We ran r2SCAN, for the best-conducting or the mean polarisation on tetragonal Y4Pd3Ga16 (P4/mmm) (remark: above a zero of ε1 at 0.73 eV that is too damped to count) and found that its lowest plasmon energy for the most conductive or the average polarisation is 14.18 eV.
We ran r2SCAN, for the best-conducting or the mean polarisation on orthorhombic Sc5Rh2In4 (Pbam) (remark: above a zero of ε1 at 2.07 eV that is too damped to count) and found that its lowest plasmon energy for the most conductive or the average polarisation is 12.54 eV.
We ran r2SCAN, for the best-conducting or the mean polarisation on tetragonal PrAgSb2 (P4/nmm) (remark: above a zero of ε1 at 1.83 eV that is too damped to count) and found that its lowest plasmon energy for the most conductive or the average polarisation is 13.98 eV.
We ran r2SCAN, for the best-conducting or the mean polarisation on Zr2InN (P63/mmc) (remark: above a zero of ε1 at 0.67 eV that is too damped to count) and found that its lowest plasmon energy for the most conductive or the average polarisation is 14.50 eV.
When La4Zn2O (I4/mmm) is calculated with r2SCAN, for the best-conducting or the mean polarisation (remark: above a zero of ε1 at 0.39 eV that is too damped to count), the lowest plasmon energy for the most conductive or the average polarisation is 11.59 eV.
When tetragonal LaC (I4/mmm) is calculated with r2SCAN, for the best-conducting or the mean polarisation (remark: above a zero of ε1 at 3.33 eV that is too damped to count), the lowest plasmon energy for the most conductive or the average polarisation is 11.59 eV.
We ran r2SCAN+rVV10, for the best-conducting or the mean polarisation on Hf2CSe MAX phase (wavelength: 633, thickness: 10) (remark: above a zero of ε1 at 0.80 eV that is too damped to count) and found that its lowest plasmon energy for the most conductive or the average polarisation is 21.36 eV.
We ran PBEsol, for the best-conducting or the mean polarisation on rhombohedral La2ON (R-3m) (wavelength: 633, thickness: 10) and found that its lowest plasmon energy for the most conductive or the average polarisation is 1.99 eV.
When triclinic Zr7N8 (P-1) is calculated with r2SCAN, for the best-conducting or the mean polarisation, the lowest plasmon energy for the most conductive or the average polarisation is 2.36 eV.
When orthorhombic Sc3GeTe2 (Fddd) is calculated with r2SCAN, for the best-conducting or the mean polarisation, the lowest plasmon energy for the most conductive or the average polarisation is 0.87 eV.
When orthorhombic Li2Ti3O6 (Fddd) (wavelength: 633, thickness: 10) is calculated with PBEsol, for the best-conducting or the mean polarisation, the lowest plasmon energy for the most conductive or the average polarisation is 1.87 eV.
When tetragonal Ti3P (P42/n) is calculated with r2SCAN, for the best-conducting or the mean polarisation (remark: above a zero of ε1 at 1.01 eV that is too damped to count), the lowest plasmon energy for the most conductive or the average polarisation is 19.08 eV.
We ran r2SCAN, for the best-conducting or the mean polarisation on tetragonal Sc5Bi4Te (I4/m) (remark: above a zero of ε1 at 0.65 eV that is too damped to count) and found that its lowest plasmon energy for the most conductive or the average polarisation is 15.57 eV.
When hexagonal Ti3Al (P63/mmc) (wavelength: 633, thickness: 10) is calculated with PBEsol, for the best-conducting or the mean polarisation (remark: above a zero of ε1 at 1.59 eV that is too damped to count), the lowest plasmon energy for the most conductive or the average polarisation is 16.05 eV.
When hexagonal ZrTaB4 (P6/mmm) is calculated with r2SCAN, for the best-conducting or the mean polarisation (remark: above a zero of ε1 at 2.72 eV that is too damped to count), the lowest plasmon energy for the most conductive or the average polarisation is 22.24 eV.
When V5C2 (C2/c) is calculated with r2SCAN, for the best-conducting or the mean polarisation (remark: above a zero of ε1 at 0.21 eV that is too damped to count), the lowest plasmon energy for the most conductive or the average polarisation is 13.03 eV.
We ran r2SCAN, for the best-conducting or the mean polarisation on Y4SnTe3 (Cmmm) (remark: above a zero of ε1 at 1.27 eV that is too damped to count) and found that its lowest plasmon energy for the most conductive or the average polarisation is 15.55 eV.
When orthorhombic Ba3Pd2Au3 (Cmcm) is calculated with r2SCAN, for the best-conducting or the mean polarisation (remark: above a zero of ε1 at 1.58 eV that is too damped to count), the lowest plasmon energy for the most conductive or the average polarisation is 8.07 eV.
When orthorhombic Pt2GaSb (Pmn21) is calculated with r2SCAN+rVV10, for the best-conducting or the mean polarisation (remark: above a zero of ε1 at 0.74 eV that is too damped to count), the lowest plasmon energy for the most conductive or the average polarisation is 16.86 eV.
When ScNiGe (Pnma) is calculated with r2SCAN+rVV10, for the best-conducting or the mean polarisation (remark: above a zero of ε1 at 1.21 eV that is too damped to count), the lowest plasmon energy for the most conductive or the average polarisation is 16.85 eV.
We ran r2SCAN, for the best-conducting or the mean polarisation on tetragonal ZrNbCu (P4/nmm) (remark: above a zero of ε1 at 1.47 eV that is too damped to count) and found that its lowest plasmon energy for the most conductive or the average polarisation is 11.67 eV.
When orthorhombic Ti2ZnN (Cmcm) is calculated with r2SCAN+rVV10, for the best-conducting or the mean polarisation (remark: above a zero of ε1 at 1.32 eV that is too damped to count), the lowest plasmon energy for the most conductive or the average polarisation is 15.36 eV.
When orthorhombic ScRu2B3 (Cmcm) is calculated with r2SCAN, for the best-conducting or the mean polarisation (remark: above a zero of ε1 at 0.46 eV that is too damped to count), the lowest plasmon energy for the most conductive or the average polarisation is 23.84 eV.
We ran r2SCAN, for the best-conducting or the mean polarisation on rhombohedral Sr2ZnAl (R3m) (remark: above a zero of ε1 at 3.21 eV that is too damped to count) and found that its lowest plasmon energy for the most conductive or the average polarisation is 9.77 eV.